Computed values

compound  space group  system  functional  result
Mn2Ga2Ge(10-10) surface  P-3m1  thickness t = 3.5 Å  DFT-PBEsol  work function 4.42 eV
Ba3Ca4  I4/mmm  -  DFT-r2SCAN  average volume per atom 52.2 Å³/atom
Ca2Ir2GeSi  P4mm  neutral Ca vacancy (14-fold site), 24-atom cell  DFT-PBEsol  density of states within about 0.4 eV of the Fermi energy 0.462 states/eV per atom
KAuCl2(11-20) surface  P63/mmc  thickness t = 5.0 Å  DFT-HSE06  electron affinity (EA) 2.01 eV